First-principles data

[r2SCAN+rVV10//rev-vdW-DF2] CoSi(201) slab (space group P2_13), outer planes as cut: Co/Si/Si/Si at depths of 0.0/0.2/0.4/0.8 Å (remark: not checked against measurements): work function = 4.59 eV [observed: CoSi (P213): work function 4.87 eV (polycrystal)]
[GGA-PBEsol] Ni-substituted Ru(0001) with 25% Ni in the first atomic layer (remark: the added element's arrangement is assumed): work function = 5.07 eV
[GGA-PBEsol] Ir(111) surface: work function = 5.57 eV
[RPBE//rev-vdW-DF2] HfSi(210) slab (space group Pnma), outer planes as cut: Hf2/Hf2/Si2/Si2 at depths of 0.0/0.5/0.7/2.4 Å, axes: 6.9 × 3.8 × 5.2 Å (remark: not checked against measurements): work function = 3.31 eV
[RPBE//rev-vdW-DF2] Pt2Si(112) slab (space group I4/mmm), axes: 4.0 × 4.0 × 6.0 Å (remark: not checked against measurements): work function = 5.09 eV [observed: Pt2Si (I4/mmm): work function 5.6 eV (approximate mid-value of reported values)]
[r2SCAN+rVV10 on rescaled PBEsol geometries] WSi2, (210) surface, C11b structure, unreconstructed, vicinal to (110) (remark: not checked against measurements): work function = 4.76 eV
[LDA on rescaled PBEsol geometries] CoSi2(132) slab, fluorite structure, unreconstructed, vicinal to (111), terraces terminated by a complete Si-Co-Si trilayer, third most stable edge termination in PBEsol at mid-range chemical potentials, lowest-coordinated atom 4-fold Co, Si deficit of 1 per period relative to bulk plus terraces (remark: not checked against measurements): work function = 4.80 eV
[r2SCAN+rVV10//rev-vdW-DF2] Ti5Si3 (space group P63/mcm), (10-10) surface, outer planes as cut: Ti2/Ti2Si2/Ti2/Ti2 at depths of 0.0/1.6/3.2/3.8 Å (remark: not checked against measurements): work function = 4.03 eV [observed: Ti5Si3 (P63/mcm): work function 3.71 eV]
[r²SCAN] TaAl3(110) slab (space group I4/mmm), D022 structure, 16.3 Å slab, relaxed in the 1×1 cell, cut between atomic planes 1.36 Å apart, with Al outermost on one side and Ta and Al on the other: work function (on the side cut with Al outermost) = 3.90 eV, work function (on the side cut with Ta and Al outermost) = 4.32 eV
[optB88-vdW//rev-vdW-DF2] CuAl (space group C2/m), (100) surface, outer planes as cut: AlCu/Cu/Al/Al at depths of 0.0/1.1/1.2/1.5 Å, axes: 12.1 × 4.1 × 6.9 Å (remark: not checked against measurements): work function = 4.52 eV
[r2SCAN+rVV10 on rescaled PBEsol geometries] NiSi2(132) slab, fluorite structure, unreconstructed, terrace ending in a whole Si-Ni-Si layer, vicinal to (111), lowest-energy edge termination in PBEsol at midway chemical potentials, whose least coordinated atom is Si with 5 neighbours, stoichiometric (remark: not checked against measurements): work function = 4.91 eV
[RPBE//rev-vdW-DF2] Rh2Si(110) slab (space group Pnma), outer planes as cut: Rh/Rh/Rh/Rh at depths of 0.0/0.4/0.6/1.0 Å, axes: 5.5 × 3.9 × 7.4 Å (remark: not checked against measurements): work function = 4.34 eV
[r2SCAN+rVV10//rev-vdW-DF2] ZrSi2(010) slab (space group Cmcm), outer planes as cut: Si2/Zr/Si/Si at depths of 0.0/2.1/2.9/4.5 Å, axes: 3.7 × 14.8 × 3.7 Å (remark: not checked against measurements): work function = 5.41 eV [observed: ZrSi2 (Cmcm): work function 3.95 eV]
[RPBE] 2 ML of pseudomorphic Co on Cu(100) (remark: the added element's arrangement is assumed): work function = 4.18 eV
[GGA-PBEsol] RuAl (space group Pm-3m), (201) surface, unreconstructed, vicinal to Al-ended (100), lowest-energy edge termination in PBEsol at midway chemical potentials, whose least coordinated atom is Al with 6 neighbours, with 0.5 more Al atoms per period than the crystal and its terraces would have (remark: not checked against measurements): work function = 3.96 eV
[r2SCAN+rVV10//rev-vdW-DF2] Ni2Al3(10-11) slab (space group P-3m1), outer planes as cut: Ni/Ni/Al/Al2 at depths of 0.0/0.1/1.4/1.5 Å, axes: 4.0 × 4.0 × 4.9 Å (remark: not checked against measurements): work function = 4.38 eV
[RPBE] Ni-substituted W(110) with 25% Ni in the first atomic layer (remark: the added element's arrangement is assumed): work function = 4.49 eV
[RPBE] coherently strained Nb monolayer on Mo(110) (remark: the added element's arrangement is assumed): work function = 4.41 eV
[RPBE//rev-vdW-DF2] VSi2(10-12) slab (space group P6_222), outer planes as cut: Si/VSi/V/VSi at depths of 0.0/0.4/0.8/1.2 Å (remark: not checked against measurements): work function = 4.20 eV [observed: VSi2 (P6222): work function 3.2 eV (298 K)]
[r2SCAN+rVV10] θ-TaN(0001), with a full layer of NH in the places of the next N (remark: an idealized termination): work function = 2.88 eV
[RPBE//rev-vdW-DF2] NiSi(111) slab (space group Pnma), outer planes as cut: Si/Si/Ni/Si at depths of 0.0/0.1/0.2/0.4 Å, axes: 5.2 × 3.4 × 5.6 Å (remark: not checked against measurements): work function = 4.71 eV [observed: NiSi (Pnma): work function 4.84 eV (approximate value)]
[r²SCAN] Ge (space group Fd-3m), (111) cleavage through a layer of interstitial H, hydrogen sheet of 7.16 atoms per nm², i.e. 1 per primitive 1×1 cell, uncharged cell, split between atomic planes separated by 2.46 Å, surface then relaxed with the hydrogen on it: work function (of the face with H) = 4.30 eV
[r2SCAN+rVV10//rev-vdW-DF2] Al3Sc(210) slab (space group Pm-3m), outer planes as cut: Al2/AlSc/Al2/AlSc at depths of 0.0/0.9/1.8/2.7 Å (remark: not checked against measurements): work function = 4.64 eV
[r2SCAN+rVV10//rev-vdW-DF2] TiSi2(111) slab (space group Fddd), outer planes as cut: Si/Si/Si/Si at depths of 0.0/0.9/1.2/2.2 Å, axes: 4.8 × 8.3 × 8.5 Å (remark: not checked against measurements): work function = 4.60 eV [observed: TiSi2 (Fddd): work function 3.95 eV]